## Cu6MnHfSb6F42 (space group P-1, triclinic)
r²SCAN results
ΔH_f: -2.39 eV per atom